Computed values

We ran DFT-PBEsol on PdRhTi₄ in P4/mmm and found that its formation energy from the elements is -0.5 eV atom⁻¹.